Computed values

In the lab, unstrained BiFeO3 (R3c) shows an ordered moment of 3.75 μB (for Fe). rhombohedral BiFeO3 in R3c (+2% biaxial strain in the (11-20) plane, other dimensions held) was studied in mTASK, where its largest single-site spin moment (m_max) equals 4.188 μB.
Na₂NiSnO₄ in #10 (spin spiral, turn angle 120°) was studied in PBEsol+U, where its largest single-site spin moment (m_max) equals 1.677 μB and its total energy relative to the ferromagnetically initialised calculation equals -3.316 meV per Ni atom.